Q: What does r2SCAN give for rhombohedral Ba3TiO4(O2) (No. 161)?
A: The in-plane strain for the best match to the Si(111) substrate without symmetry breaking is 4.4 %, the minimum matching area on Si(111) within 2% lattice mismatch is 103 Å², the ε_misfit for the best simple lattice match to Si(111) without symmetry breaking is 4.4 % and the ε_misfit on Si(111) (best simple lattice match) is 4.4 %.